tetragonal tin indium tantalum oxide (Sn2InTaO6) (#123); SevenNet-l3i5 (machine-learned potential) (remark: without LO-TO splitting); highest Γ-point phonon frequency: 764 cm-1